Computed values

W2MoS5Se (Cm), sheet, 2 layers | PBE+D3(BJ) | calculated smallest valence-to-conduction band gap at the same k-point: 1.581 eV
Al3InPAs3 (Pm, No. 6) | revPBE (remark: doubtful: it includes the strain energy of another functional's geometry) | E_mix (ref. In4PAs3 and Al4PAs3, both Pm): 20.68 meV per atom
InAlPBi (R3m, No. 160) | DFT (PBEsol) | unit-cell edge length a: 4.318 Å | lattice parameter c: 21.06 Å | mass density: 5.592 g cm⁻³ | average nearest-neighbor distance: 2.505 Å | minimum nearest-neighbour distance: 2.362 Å
ordered Cd0.5Zn0.5O (R3m, No. 160), neutral oxygen vacancy (next to 1 Cd and 3 Zn), pure-element reservoirs, 28-atom supercell | MACE-MPA-0 (machine-learned potential) | formation energy: 3.49 eV
MnP-type chromium(III) phosphide(001) slab, 11.9 Å thick film | r2SCAN meta-GGA | magnetic moment: 0.82 μB per atom
Al6As5P(10-10) slab (P31m, No. 157), 18.1 Å thick film | AM05 | electron affinity χ: 3.81 eV
Li5TiP3 (P-1, No. 2), neutral antisite lithium on the titanium sublattice, 36 atoms/cell | DFT (PBEsol) | mean radial displacement of the defect's first coordination shell (positive outward): 0.212 Å | max. displacement of host atoms: 0.236 Å
wurtzite Si0.5Ge0.5(11-20) slab (P6_3mc, No. 186), slab thickness 9.9 Å, H-passivated | DFT (PBE) | surface energy referenced to the bulk and molecular H2: 0.241 J m⁻²